Calculated properties

| crystal | space group | case | functional | remark | result |
|---|---|---|---|---|---|
| RuNbN2 | P3m1 | - | MACE-MPA-0 (machine-learned potential) | without LO-TO splitting | highest optical phonon frequency at Γ 453 cm⁻¹ |
| B3PAs2 | Imm2 | +0.8% (100) biaxial strain | DFT-PBEsol | - | energy difference ΔE with respect to the unstrained lattice 1.919 meV per atom; avg. in-plane stress (+ = tension) 3.008 GPa |